Task: estimate the r²SCAN+rVV10 result for FrK2H3 in P-3m1.
Answer: field gradient Vzz (Fr) -26.9 ×10²¹ V/m², field gradient's asymmetry (Fr) 0.00, field gradient Vzz (K) 0.91 ×10²¹ V/m², field gradient's asymmetry (K) 0.00, quadrupole coupling size (K) 1.32 MHz and highest NQR line (K) 0.661 MHz

Q: What does r²SCAN+rVV10 give for Cs2Cu2MgBr6 in C2/m?
A: The field gradient Vzz (Cs) is 1.75 ×10²¹ V/m², the field gradient's asymmetry (Cs) is 0.01, the quadrupole coupling size (Cs) is 0.145 MHz, the highest NQR line (Cs) is 0.031 MHz, the field gradient Vzz (Cu) is 10.9 ×10²¹ V/m² and the field gradient's asymmetry (Cu) is 0.00.

Task: estimate the r²SCAN+rVV10 result for orthorhombic PdSe8Cl2 in #61.
Answer: field gradient Vzz (Cl) 16.4 ×10²¹ V/m², field gradient's asymmetry (Cl) 0.15, quadrupole coupling size (Cl) 32.5 MHz and highest NQR line (Cl) 16.3 MHz

Task: estimate the r²SCAN+rVV10 result for rhombohedral RbYPo2 in #166.
Answer: field gradient Vzz (Rb) -2.98 ×10²¹ V/m², field gradient's asymmetry (Rb) 0.00, quadrupole coupling size (Rb) 9.60 MHz, highest NQR line (Rb) 4.80 MHz, field gradient Vzz (Y) -0.025 ×10²¹ V/m² and field gradient's asymmetry (Y) 0.00

Q: What does r2SCAN give for trigonal bismuth scandium molybdenum oxide BiScMoO6 in #163?
A: The field gradient Vzz (O) is 3.78 ×10²¹ V/m², the field gradient's asymmetry (O) is 0.07, the quadrupole coupling size (O) is 2.34 MHz and the highest NQR line (O) is 0.701 MHz.

Q: What does r2SCAN give for monoclinic lanthanum palladium nitride La4PdN in #15?
A: The field gradient Vzz (N) is -1.18 ×10²¹ V/m², the field gradient's asymmetry (N) is 0.02, the quadrupole coupling size (N) is 0.582 MHz and the highest NQR line (N) is 0.439 MHz.

Q: What does r2SCAN give for TiPd3 in P63/mmc?
A: The field gradient Vzz (Ti) is -2.00 ×10²¹ V/m², the field gradient's asymmetry (Ti) is 0.00, the quadrupole coupling size (Ti) is 11.9 MHz, the highest NQR line (Ti) is 2.56 MHz, the field gradient Vzz (Pd) is 6.29 ×10²¹ V/m² and the field gradient's asymmetry (Pd) is 0.05.

Task: estimate the r2SCAN result for cubic GaTi4Se4S4 in #216.
Answer: field gradient Vzz (Ga) 0.00 ×10²¹ V/m², field gradient Vzz (Ti) 1.69 ×10²¹ V/m², field gradient's asymmetry (Ti) 0.02, quadrupole coupling size (Ti) 10.1 MHz, highest NQR line (Ti) 2.16 MHz and field gradient Vzz (Se) 17.5 ×10²¹ V/m²

Task: estimate the r2SCAN result for cubic titanium palladium oxide Ti3PdO in #221.
Answer: field gradient Vzz (Ti) -1.52 ×10²¹ V/m², field gradient's asymmetry (Ti) 0.00, quadrupole coupling size (Ti) 9.05 MHz, highest NQR line (Ti) 1.94 MHz, field gradient Vzz (Pd) 0.00 ×10²¹ V/m² and field gradient Vzz (O) 0.00 ×10²¹ V/m²

Q: What does r²SCAN+rVV10 give for K3Er2YS6 in C2/m?
A: The field gradient Vzz (Y) is 2.08 ×10²¹ V/m² and the field gradient's asymmetry (Y) is 0.01.

Q: What does r2SCAN give for La2CuAu3 in Pmm2?
A: The field gradient Vzz (Cu) is 7.32 ×10²¹ V/m², the field gradient's asymmetry (Cu) is 0.07, the quadrupole coupling size (Cu) is 38.9 MHz and the highest NQR line (Cu) is 19.5 MHz.

Task: estimate the r²SCAN+U result for trigonal rubidium calcium plutonium chloride RbCaPuCl6 in #163.
Answer: field gradient Vzz (Rb) -0.45 ×10²¹ V/m², field gradient's asymmetry (Rb) 0.57, quadrupole coupling size (Rb) 1.44 MHz, highest NQR line (Rb) 0.758 MHz, field gradient Vzz (Ca) 0.36 ×10²¹ V/m² and field gradient's asymmetry (Ca) 0.43

Task: estimate the r2SCAN result for rhombohedral intermetallic Fe4CoGa2 in #166.
Answer: field gradient Vzz (Co) -0.35 ×10²¹ V/m², field gradient's asymmetry (Co) 0.00, quadrupole coupling size (Co) 3.56 MHz, highest NQR line (Co) 0.763 MHz, field gradient Vzz (Ga) 1.60 ×10²¹ V/m² and field gradient's asymmetry (Ga) 0.00

Q: What does r2SCAN give for tetragonal intermetallic Mg3Ag2In in #123?
A: The field gradient Vzz (Ag) is 1.68 ×10²¹ V/m², the field gradient's asymmetry (Ag) is 0.00, the field gradient Vzz (In) is -1.73 ×10²¹ V/m², the field gradient's asymmetry (In) is 0.00, the quadrupole coupling size (In) is 32.2 MHz and the highest NQR line (In) is 5.37 MHz.

Task: estimate the r²SCAN+U result for rhombohedral lithium lanthanum iron oxide LiLa2FeO6 in #148.
Answer: field gradient Vzz (Li) 0.029 ×10²¹ V/m², field gradient's asymmetry (Li) 0.01, quadrupole coupling size (Li) 0.028 MHz, highest NQR line (Li) 0.014 MHz, field gradient Vzz (La) 4.33 ×10²¹ V/m² and field gradient's asymmetry (La) 0.01

Task: estimate the r2SCAN result for tetragonal scandium manganese platinum carbide Sc2MnPtC in #123.
Answer: field gradient Vzz (Sc) -9.14 ×10²¹ V/m², field gradient's asymmetry (Sc) 0.22, quadrupole coupling size (Sc) 48.6 MHz, highest NQR line (Sc) 10.4 MHz, field gradient Vzz (Mn) -16.1 ×10²¹ V/m² and field gradient's asymmetry (Mn) 0.02

Task: estimate the r2SCAN result for monoclinic sodium antimony disulfide in #12.
Answer: field gradient Vzz (Na) -0.66 ×10²¹ V/m², field gradient's asymmetry (Na) 0.68, quadrupole coupling size (Na) 1.67 MHz, highest NQR line (Na) 0.898 MHz, field gradient Vzz (Sb) -24.3 ×10²¹ V/m² and field gradient's asymmetry (Sb) 0.07

Q: What does r2SCAN give for tetragonal BaMnAsF in #129?
A: The field gradient Vzz (F) is 0.83 ×10²¹ V/m² and the field gradient's asymmetry (F) is 0.00.

Task: estimate the r2SCAN result for orthorhombic cesium ruthenium osmium oxide CsRuOsO6 in #74.
Answer: field gradient Vzz (Cs) -2.90 ×10²¹ V/m², field gradient's asymmetry (Cs) 0.69, quadrupole coupling size (Cs) 0.240 MHz, highest NQR line (Cs) 0.049 MHz, field gradient Vzz (Ru) -4.56 ×10²¹ V/m² and field gradient's asymmetry (Ru) 0.30

Task: estimate the r2SCAN result for orthorhombic silver protactinium sulfide AgPaS3 in #26.
Answer: field gradient Vzz (Ag) 3.27 ×10²¹ V/m² and field gradient's asymmetry (Ag) 0.63

Q: What does r2SCAN give for tetragonal intermetallic Pd5AlSn in #123?
A: The field gradient Vzz (Al) is -0.57 ×10²¹ V/m², the field gradient's asymmetry (Al) is 0.00, the quadrupole coupling size (Al) is 2.02 MHz, the highest NQR line (Al) is 0.605 MHz, the field gradient Vzz (Sn) is -8.98 ×10²¹ V/m² and the field gradient's asymmetry (Sn) is 0.00.

Q: What does r²SCAN+rVV10 give for orthorhombic CsCeSiSe4 in #19?
A: The field gradient Vzz (Cs) is 5.99 ×10²¹ V/m², the field gradient's asymmetry (Cs) is 0.32, the quadrupole coupling size (Cs) is 0.497 MHz, the highest NQR line (Cs) is 0.105 MHz, the field gradient Vzz (Si) is -0.90 ×10²¹ V/m² and the field gradient's asymmetry (Si) is 0.37.

Q: What does r²SCAN+rVV10 give for hexagonal calcium lead phosphide CaPb2P2 in #194?
A: The field gradient Vzz (Ca) is 0.187 ×10²¹ V/m², the field gradient's asymmetry (Ca) is 0.00, the quadrupole coupling size (Ca) is 0.185 MHz, the highest NQR line (Ca) is 0.040 MHz, the field gradient Vzz (Pb) is -15.4 ×10²¹ V/m² and the field gradient's asymmetry (Pb) is 0.00.

Task: estimate the r2SCAN result for tetragonal intermetallic Sc2AgAu in #123.
Answer: field gradient Vzz (Sc) 0.62 ×10²¹ V/m², field gradient's asymmetry (Sc) 0.95, quadrupole coupling size (Sc) 3.31 MHz, highest NQR line (Sc) 0.641 MHz, field gradient Vzz (Ag) -2.34 ×10²¹ V/m² and field gradient's asymmetry (Ag) 0.00